First-principles data

At the rev-vdW-DF2 level, the band of the rock of SiH2 bonded to Cl and Ge (one mode per cell) at the reacting site after the step SiH2Cl2(g) → SiH2Cl* + Cl* (at neighbouring atoms of two dimers in one row (bare Ge and bare Ge)) on Si(001)-(2×1):H surface (termination intact outside the sites involved) (2.4 nm² cell) (remark: the product may have lower forms) shows a harmonic wavenumber of 452 cm-1.

According to PBEsol at r²SCAN's lattice, a complex of a Cl substitutional on O and a C substitutional on Al in alpha-alumina in R-3c (charge +2, C1 symmetry, local vibrational mode: the highest of 3, mainly a stretch of O-C) (remark: its lab check passed, but had no case like this) has a harmonic wavenumber of 1461 cm-1.

At the r²SCAN+rVV10 level, the band of the O-H stretch of hydrogen-bonded OH bonded to Si (the lower in wavenumber of 2 such; one mode per cell) at the reacting site after the step O-SiH2I* + H2O → O-SiH2(OH)* + HI (earlier: SiH2I2 binds at O-H and loses I as HI) on SiO2(101) (α-cristobalite, 4.9 single silanols/nm²) (1.6 nm² cell) (remark: such values missed their lab check in r2SCAN+rVV10; the product may have lower forms) shows a harmonic wavenumber of 3440 cm-1 and a harmonic wavenumber with D in place of H of 2507 cm-1.

At the r²SCAN+rVV10 level, the band of the Si-N stretch of NH2 bonded to Hf and Si (mixed with the motion of the slab's own bonds; one mode per cell) at the reacting site after the step N-H* + Hf(NEtMe)4 → N-Hf(NEtMe)3* + HNEtMe on (0001)-oriented β-Si3N4 with 6.0 NH2 and 6.0 NH surface species per nm² (1.5 nm² cell) (remark: such values missed their lab check in r2SCAN+rVV10; the product may have lower forms) shows a harmonic wavenumber of 797 cm-1 and a harmonic wavenumber with D in place of H of 773 cm-1.

According to DFT (PBEsol), the band of the antisymmetric Mo-C stretch of C bonded to Mo and O (mixed with the skeletal bend at Hf bonded to seven O; the higher in wavenumber of 2 such; 2 modes per cell) at the reacting site after the step Mo(CO)6 → Mo(CO)5* + CO on hydroxylated monoclinic HfO2(-111) with terminal and bridging OH densities of 2.3 and 2.3 nm⁻² respectively (1.3 nm² cell) (remark: such values missed their lab check in r2SCAN+rVV10; the product may have lower forms) has a harmonic wavenumber (intensity-weighted mean) of 450 cm-1.

At the PBEsol at r²SCAN's lattice level, a complex of H at an interstitial site and a P substitutional on Si in 4H-silicon carbide (4H polytype, charge 0, Cs symmetry, local vibrational mode: the 3rd highest of 5) shows a harmonic wavenumber of 1316 cm-1.

According to PBEsol at r²SCAN's lattice, a complex of a S substitutional on N and a Fe substitutional on Ga in wurtzite gallium nitride in P63mc (charge +1, C3v symmetry, local vibrational mode: the 2nd highest of 2, 2-fold degenerate, in a phonon gap) (remark: its lab check passed, but had no case like this) has a harmonic wavenumber of 382 cm-1.

At the r²SCAN+rVV10 level, the band of the wag of PH2 bonded to Ge (one mode per cell) at the reacting site after the step PH3(g) → PH2* + H* (at two bonded surface atoms (bare Ge and bare Ge)) on otherwise hydrogen-terminated Ge(110) surface (1.4 nm² cell) (remark: the product may have lower forms) shows a harmonic wavenumber of 624 cm-1 and a harmonic wavenumber with D in place of H of 462 cm-1.